When Sr2Pd4CuSb3 (space group P-4m2) is calculated with r2SCAN meta-GGA, the free-carrier plasma frequency is 4.22 eV, the √⟨v_F²⟩ is 5.78 ×10⁵ m/s, the λ × ρ0 is 16.8 ×10⁻¹⁶ Ω m², the ωp,min is 3.49 eV, the ħω_p (max) is 4.55 eV and the ρ × λ (best axis) is 14.2 ×10⁻¹⁶ Ω m².
When HfRhZn11 (space group C2/m, no. 12) is calculated with r2SCAN meta-GGA, the free-carrier plasma frequency is 4.31 eV, the √⟨v_F²⟩ is 5.65 ×10⁵ m/s, the λ × ρ0 is 16.2 ×10⁻¹⁶ Ω m², the ωp,min is 4.01 eV, the ħω_p (max) is 4.71 eV and the ρ × λ (best axis) is 14.7 ×10⁻¹⁶ Ω m².
When V3FeRh2 (space group Cmmm, no. 65) is calculated with r2SCAN meta-GGA, the free-carrier plasma frequency is 3.01 eV, the √⟨v_F²⟩ is 2.22 ×10⁵ m/s, the λ × ρ0 is 13.7 ×10⁻¹⁶ Ω m², the ωp,min is 2.31 eV, the ħω_p (max) is 3.72 eV and the ρ × λ (best axis) is 9.07 ×10⁻¹⁶ Ω m².
We ran r2SCAN meta-GGA on La3Rh4P4 (space group Immm) and found that its free-carrier plasma frequency is 2.31 eV, its √⟨v_F²⟩ is 3.22 ×10⁵ m/s, its λ × ρ0 is 33.5 ×10⁻¹⁶ Ω m², its ωp,min is 2.15 eV, its ħω_p (max) is 2.42 eV and its ρ × λ (best axis) is 28.2 ×10⁻¹⁶ Ω m².
When Zr10CoSb5 (space group I422) is calculated with r2SCAN meta-GGA, the free-carrier plasma frequency is 2.17 eV, the √⟨v_F²⟩ is 2.78 ×10⁵ m/s, the λ × ρ0 is 31.7 ×10⁻¹⁶ Ω m², the ωp,min is 1.54 eV, the ħω_p (max) is 3.07 eV and the ρ × λ (best axis) is 17.5 ×10⁻¹⁶ Ω m².
When VRh4Zn2Ge (space group P4/mmm, no. 123) is calculated with r2SCAN meta-GGA, the free-carrier plasma frequency is 2.17 eV, the √⟨v_F²⟩ is 2.98 ×10⁵ m/s, the λ × ρ0 is 34.1 ×10⁻¹⁶ Ω m², the ωp,min is 2.07 eV, the ħω_p (max) is 2.22 eV and the ρ × λ (best axis) is 33.1 ×10⁻¹⁶ Ω m².
We ran r2SCAN meta-GGA on CrRh2Pt3 (space group Fddd, no. 70) and found that its free-carrier plasma frequency is 3.71 eV, its √⟨v_F²⟩ is 2.57 ×10⁵ m/s, its λ × ρ0 is 10.1 ×10⁻¹⁶ Ω m², its ωp,min is 3.09 eV, its ħω_p (max) is 4.54 eV and its ρ × λ (best axis) is 7.40 ×10⁻¹⁶ Ω m².
When YRhBi (space group F-43m, no. 216) is calculated with r2SCAN meta-GGA, the free-carrier plasma frequency is 4.26 eV, the √⟨v_F²⟩ is 4.24 ×10⁵ m/s and the λ × ρ0 is 12.4 ×10⁻¹⁶ Ω m².
When Gd2AgSi3 (space group Imm2) is calculated with r2SCAN meta-GGA, the free-carrier plasma frequency is 3.30 eV, the √⟨v_F²⟩ is 4.69 ×10⁵ m/s, the λ × ρ0 is 22.8 ×10⁻¹⁶ Ω m², the ωp,min is 2.37 eV, the ħω_p (max) is 4.10 eV and the ρ × λ (best axis) is 14.2 ×10⁻¹⁶ Ω m².
We ran r2SCAN meta-GGA on Ca9In4N (space group I4/m, no. 87) and found that its free-carrier plasma frequency is 2.18 eV, its √⟨v_F²⟩ is 2.59 ×10⁵ m/s, its λ × ρ0 is 28.9 ×10⁻¹⁶ Ω m², its ωp,min is 2.07 eV, its ħω_p (max) is 2.40 eV and its ρ × λ (best axis) is 26.8 ×10⁻¹⁶ Ω m².
We ran r2SCAN+rVV10 on NaAuSnTe2 (space group P2/c, no. 13) and found that its free-carrier plasma frequency is 1.35 eV, its √⟨v_F²⟩ is 4.71 ×10⁵ m/s, its λ × ρ0 is 142 ×10⁻¹⁶ Ω m², its ωp,min is 0.65 eV, its ħω_p (max) is 2.12 eV and its ρ × λ (best axis) is 62.0 ×10⁻¹⁶ Ω m².
We ran r2SCAN meta-GGA on Ta3Ru5 (space group Pbam) and found that its free-carrier plasma frequency is 3.32 eV, its √⟨v_F²⟩ is 4.51 ×10⁵ m/s, its λ × ρ0 is 21.5 ×10⁻¹⁶ Ω m², its ωp,min is 2.59 eV, its ħω_p (max) is 3.72 eV and its ρ × λ (best axis) is 17.3 ×10⁻¹⁶ Ω m².
When ScMnPd14 (space group P4/mmm, no. 123) is calculated with r2SCAN meta-GGA, the free-carrier plasma frequency is 4.42 eV, the √⟨v_F²⟩ is 3.41 ×10⁵ m/s, the λ × ρ0 is 10.5 ×10⁻¹⁶ Ω m², the ωp,min is 3.87 eV, the ħω_p (max) is 4.67 eV and the ρ × λ (best axis) is 9.70 ×10⁻¹⁶ Ω m².
We ran r2SCAN meta-GGA on Ba4AgBi (space group C2/c) and found that its free-carrier plasma frequency is 1.37 eV, its √⟨v_F²⟩ is 2.26 ×10⁵ m/s, its λ × ρ0 is 63.9 ×10⁻¹⁶ Ω m², its ωp,min is 0.96 eV, its ħω_p (max) is 1.65 eV and its ρ × λ (best axis) is 47.7 ×10⁻¹⁶ Ω m².
We ran r2SCAN meta-GGA on V7Ga3H2 (space group Cmmm, no. 65) and found that its free-carrier plasma frequency is 2.85 eV, its √⟨v_F²⟩ is 2.74 ×10⁵ m/s, its λ × ρ0 is 17.5 ×10⁻¹⁶ Ω m², its ωp,min is 2.36 eV, its ħω_p (max) is 3.21 eV and its ρ × λ (best axis) is 14.5 ×10⁻¹⁶ Ω m².
We ran r2SCAN meta-GGA on Ba2Ag5Zn3 (space group P-4m2) and found that its free-carrier plasma frequency is 3.99 eV, its √⟨v_F²⟩ is 6.59 ×10⁵ m/s, its λ × ρ0 is 21.4 ×10⁻¹⁶ Ω m², its ωp,min is 3.42 eV, its ħω_p (max) is 4.25 eV and its ρ × λ (best axis) is 18.6 ×10⁻¹⁶ Ω m².
We ran r2SCAN meta-GGA on Y4Ru2Au (space group R-3m, no. 166) and found that its free-carrier plasma frequency is 3.18 eV, its √⟨v_F²⟩ is 4.16 ×10⁵ m/s, its λ × ρ0 is 21.0 ×10⁻¹⁶ Ω m², its ωp,min is 2.92 eV, its ħω_p (max) is 3.30 eV and its ρ × λ (best axis) is 19.8 ×10⁻¹⁶ Ω m².
We ran r2SCAN meta-GGA on Ta5Rh4Ir (space group P4/mmm, no. 123) and found that its free-carrier plasma frequency is 6.94 eV, its √⟨v_F²⟩ is 6.42 ×10⁵ m/s, its λ × ρ0 is 6.84 ×10⁻¹⁶ Ω m², its ωp,min is 6.41 eV, its ħω_p (max) is 7.19 eV and its ρ × λ (best axis) is 6.28 ×10⁻¹⁶ Ω m².
We ran r2SCAN meta-GGA on Sc4InGeC2 (space group P-6m2, no. 187) and found that its free-carrier plasma frequency is 4.40 eV, its √⟨v_F²⟩ is 7.29 ×10⁵ m/s, its λ × ρ0 is 22.0 ×10⁻¹⁶ Ω m², its ωp,min is 0.25 eV, its ħω_p (max) is 5.38 eV and its ρ × λ (best axis) is 14.7 ×10⁻¹⁶ Ω m².
We ran r2SCAN meta-GGA on TaCrZn (space group R-3m, no. 166) and found that its free-carrier plasma frequency is 2.05 eV, its √⟨v_F²⟩ is 1.95 ×10⁵ m/s, its λ × ρ0 is 25.4 ×10⁻¹⁶ Ω m², its ωp,min is 1.79 eV, its ħω_p (max) is 2.16 eV and its ρ × λ (best axis) is 22.2 ×10⁻¹⁶ Ω m².
We ran r2SCAN+rVV10 on CsFeUSe3 (space group Cmcm, no. 63) and found that its free-carrier plasma frequency is 1.45 eV, its √⟨v_F²⟩ is 2.67 ×10⁵ m/s, its λ × ρ0 is 65.4 ×10⁻¹⁶ Ω m², its ωp,min is 0.12 eV, its ħω_p (max) is 1.81 eV and its ρ × λ (best axis) is 40.3 ×10⁻¹⁶ Ω m².
When TiNi2Ga2 (space group Pmmn) is calculated with r2SCAN meta-GGA, the free-carrier plasma frequency is 3.69 eV, the √⟨v_F²⟩ is 4.19 ×10⁵ m/s, the λ × ρ0 is 16.2 ×10⁻¹⁶ Ω m², the ωp,min is 1.72 eV, the ħω_p (max) is 4.58 eV and the ρ × λ (best axis) is 10.9 ×10⁻¹⁶ Ω m².
When CaScAuSn (space group F-43m, no. 216) is calculated with r2SCAN meta-GGA, the free-carrier plasma frequency is 4.10 eV, the √⟨v_F²⟩ is 5.56 ×10⁵ m/s and the λ × ρ0 is 18.2 ×10⁻¹⁶ Ω m².
When TiWC2 (space group R-3m, no. 166) is calculated with r2SCAN meta-GGA, the free-carrier plasma frequency is 5.69 eV, the √⟨v_F²⟩ is 6.65 ×10⁵ m/s, the λ × ρ0 is 10.3 ×10⁻¹⁶ Ω m², the ωp,min is 4.96 eV, the ħω_p (max) is 6.01 eV and the ρ × λ (best axis) is 9.23 ×10⁻¹⁶ Ω m².
When Ca6Sn2NSe (space group Fm-3m) is calculated with r2SCAN+rVV10, the free-carrier plasma frequency is 2.57 eV, the √⟨v_F²⟩ is 3.32 ×10⁵ m/s and the λ × ρ0 is 29.9 ×10⁻¹⁶ Ω m².
We ran r2SCAN meta-GGA on Ni5Pt7 (space group Cmmm) and found that its free-carrier plasma frequency is 4.50 eV, its √⟨v_F²⟩ is 3.35 ×10⁵ m/s, its λ × ρ0 is 10.1 ×10⁻¹⁶ Ω m², its ωp,min is 4.13 eV, its ħω_p (max) is 5.00 eV and its ρ × λ (best axis) is 8.66 ×10⁻¹⁶ Ω m².
We ran r2SCAN meta-GGA on Sc6NbAl5 (space group Immm) and found that its free-carrier plasma frequency is 1.78 eV, its √⟨v_F²⟩ is 2.11 ×10⁵ m/s, its λ × ρ0 is 36.3 ×10⁻¹⁶ Ω m², its ωp,min is 1.22 eV, its ħω_p (max) is 2.19 eV and its ρ × λ (best axis) is 27.2 ×10⁻¹⁶ Ω m².
When Ti4NiGe3 (space group I4/mcm, no. 140) is calculated with r2SCAN meta-GGA, the free-carrier plasma frequency is 2.48 eV, the √⟨v_F²⟩ is 2.30 ×10⁵ m/s, the λ × ρ0 is 21.1 ×10⁻¹⁶ Ω m², the ωp,min is 2.22 eV, the ħω_p (max) is 2.94 eV and the ρ × λ (best axis) is 16.2 ×10⁻¹⁶ Ω m².
We ran r2SCAN meta-GGA on La3IrGa3Ge2 (space group P-62m, no. 189) and found that its free-carrier plasma frequency is 2.57 eV, its √⟨v_F²⟩ is 4.48 ×10⁵ m/s, its λ × ρ0 is 35.2 ×10⁻¹⁶ Ω m², its ωp,min is 2.28 eV, its ħω_p (max) is 3.06 eV and its ρ × λ (best axis) is 22.7 ×10⁻¹⁶ Ω m².
When Mg6Rh5 (space group Immm, no. 71) is calculated with r2SCAN meta-GGA, the free-carrier plasma frequency is 4.55 eV, the √⟨v_F²⟩ is 5.36 ×10⁵ m/s, the λ × ρ0 is 13.7 ×10⁻¹⁶ Ω m², the ωp,min is 3.89 eV, the ħω_p (max) is 4.86 eV and the ρ × λ (best axis) is 11.6 ×10⁻¹⁶ Ω m².
We ran r2SCAN+rVV10 on CuSnSbTe3 (space group P21/m, no. 11) and found that its free-carrier plasma frequency is 2.58 eV, its √⟨v_F²⟩ is 5.41 ×10⁵ m/s, its λ × ρ0 is 44.6 ×10⁻¹⁶ Ω m², its ωp,min is 0.73 eV, its ħω_p (max) is 3.16 eV and its ρ × λ (best axis) is 28.5 ×10⁻¹⁶ Ω m².
When Ca2MnCu3Ge4 (space group P-4m2, no. 115) is calculated with r2SCAN meta-GGA, the free-carrier plasma frequency is 5.00 eV, the √⟨v_F²⟩ is 7.04 ×10⁵ m/s, the λ × ρ0 is 15.5 ×10⁻¹⁶ Ω m², the ωp,min is 3.53 eV, the ħω_p (max) is 5.59 eV and the ρ × λ (best axis) is 12.5 ×10⁻¹⁶ Ω m².